Calculated properties

Calculations on rhombohedral Ba3Se2F2 (R-3m, no. 166) with r2SCAN+rVV10 yield an energy of formation of -3.15 eV per atom.
With r2SCAN+rVV10, we obtain for ZnBeO2 (Pna21) an energy of formation of -2.32 eV per atom.
With r2SCAN+rVV10, we obtain for monoclinic Pd2Pt7Sb2Te6 (Cm, no. 8) an energy of formation of -0.35 eV per atom.
With r²SCAN, we obtain for thenardite (Na2SO4) an energy of formation of -1.97 eV per atom. When it is measured, the formation enthalpy is -1387.1 kJ/mol (298.15 K).
With HSE06+D3, we obtain for orthorhombic K4Li2BiSb (potassium lithium bismuth antimonide) (Pmma, no. 51) an energy of formation of -0.54 eV per atom.
With r2SCAN+rVV10, we obtain for tetragonal KCu5Te4 (potassium copper telluride) (I4mm, no. 107) an energy of formation of -0.26 eV per atom.
Calculations on Th2Ge2Sb (I4/mmm) with r2SCAN+rVV10 yield an energy of formation of -0.82 eV per atom.
With r²SCAN, we obtain for hexagonal BCl3 (P6_3/m, no. 176) an energy of formation of -1.12 eV per atom.